Computed values

compound	symmetry	theory	ρ [g/cm^3]	energy relative to competing phases [meV/atom]	cohesive energy [eV atom⁻¹]
europium hydride (EuH<sub>2</sub>)	Pnma	r2SCAN meta-GGA	6.38	-42	2.97
indium gallium phosphide (In<sub>2</sub>GaP<sub>3</sub>)	Imm2	r2SCAN meta-GGA	4.56	16	3.38